Computed values

GGA-PBEsol predicts that Mg4CuO5 (I4/mmm) has an enthalpy of formation of -2.31 eV atom⁻¹.

r²SCAN predicts that F1 N1 Nb1 (Pmn21, orthorhombic) has an enthalpy of formation of -1.90 eV atom⁻¹.

LDA predicts that Mo4 S5 Se1 Te2 (P3m1, trigonal) (remark: doubtful: it includes the strain energy of another functional's geometry) has an enthalpy of formation of -0.84 eV atom⁻¹.

SevenNet-0+D3(BJ) (machine-learned potential) predicts that ordered Al0.5In1.5O3 (R3, rhombohedral) has an enthalpy of formation of -1.99 eV atom⁻¹.